CsHoZnTe$_3$ (space group Cmcm) was studied in B3LYP, where its formation enthalpy equals -1.33 eV/atom.

211 MAX phase Nb$_2$AlC was studied in SCAN, where its formation enthalpy equals -0.59 eV/atom.

Sr(OH)2 (space group Pnma) was studied in PBE+D3, where its formation enthalpy equals -1.91 eV/atom. In experiments on it, the formation enthalpy is -959.4 kJ/mol (298 K).

Fe2P-type Pt$_2$Ge (space group P-62m) (on the r2SCAN structure) was studied in RPA, where its formation enthalpy equals -0.37 eV/atom.

Within LAK, tetragonal diiron boride (space group I4/mcm) is found to have a formation enthalpy of -0.12 eV/atom. In the lab, it shows a formation enthalpy of -17 kcal/mol (298 K).

Within rev-vdW-DF2, Ba$_2$B$_6$O$_9$(OH)$_4$ (space group P2$_1$) is found to have a formation enthalpy of -2.38 eV/atom.

Tl$_2$CdSnSe$_4$ (space group I-42m) was studied in revPBE+D3, where its formation enthalpy equals -0.45 eV/atom.

YSAG (yttrium scandium aluminum garnet) was studied in HSE06 hybrid DFT, where its formation enthalpy equals -3.56 eV/atom.